Computed values

| Formula | Space group | System | Theory | Remark | Result | measured |
|---|---|---|---|---|---|---|
| In₃Pd₂ | P3̄m1, #164 | [112̄0] axis strained uniaxially by -2% | DFT-PBEsol | - | volume 19.5 Å³ per atom | - |
| LaCsTe₂ | R3m, #160 | - | vdW-DF3-opt1 | - | volume 42.0 Å³ per atom | - |
| Pb4GeCSn2 | R3m | - | r2SCAN+rVV10 | doubtful: it includes the strain energy of another functional's geometry | formation energy 0.60 eV per atom | - |
| Pd₃ScMg₂ | P4/mmm, #123 | [110] axis strained uniaxially by +3% | DFT-r2SCAN | - | lattice constant a 3.310 Å; lattice constant c 9.119 Å; density 6.862 g/cm³; mean distance to the nearest neighbour 2.761 Å; shortest distance from Sc to its first shell of neighbours 2.782 Å; longest distance from Sc to its first shell of neighbours 2.827 Å | - |
| CuHf₄C₂S | P6̄m2, #187 | - | HSE03 | - | calculated band gap 0.00 eV | - |
| hcp Cu | P6₃/mmc, #194 | - | DFT-r2SCAN | - | resistivity at 300 K 2.2 μΩ cm | Cu (fcc, Fm-3m): resistivity 1.7 μΩ cm (298 K) |
| WMoO6 | R3m | at 6 GPa | DFT-PBEsol | - | calculated band gap 1.68 eV | - |
| PdKRbCl₄ | Pmmm, #47 | - | DD-r2SCANH | - | calculated band gap 5.63 eV | - |